DFT results

Compound  Space group  System  Theory  Electronic DOS in a window of about ±0.4 eV centered on the Fermi energy [states/eV per atom]
B2 RuAl  Pm-3m  As substituting for Ru, 3.7% As  DFT-PBEsol  0.706